DFT results

Compound & Space group & Functional & Position of the reflectivity dip [nm] & Reflectance at the dip [%] \\
\hline
calcium nickel gallium germanide (Ca$_{2}$Ni$_{3}$GaGe$_{4}$) & P$\bar{4}$m2, No. 115 & DFT-r2SCAN & 420 & 38 \\